Calculated properties

Compound	Method	Remark	log10 of the forward rate constant in s⁻¹ at 200 °C	log10 of the forward rate constant in s⁻¹ at 300 °C	log10 of the forward rate constant in s⁻¹ at 400 °C	log10 of the reverse reaction rate per site in s⁻¹ at unit coverages and 300 °C	Reactive sticking coefficient at 300 °C (log10)
reaction Ru(MeCp)2* → Ru(cyclo[C(CH2)CHCHCHCH])(MeCp)* + H* on Ru(0001)	harmonic transition-state theory on optB88-vdW//rev-vdW-DF2	the same calculation in rev-vdW-DF2 missed its lab check on barriers	8.6	9.5	10.1	-6.8	0.0